| Crystal | Symmetry | Functional | Lowest zone-centre optic mode frequency (negative when imaginary) [cm^-1] | Optical reflectivity at a wavelength of 589 nm [%] | Index of refraction n for 589 nm light | Index of refraction n for 193 nm light | Im(ñ) at 193 nm |
|---|---|---|---|---|---|---|---|
| monoclinic In3PAsSb | Pm | GGA-PBEsol | 28.35 | 40.57 | 3.865 | 0.865 | 2.211 |